Calculated properties

LDA gives BaPdO3 (Pm-3m) (remark: doubtful: it includes the strain energy of another functional's geometry) an energy relative to the P63mc structure of 122.9 meV/atom.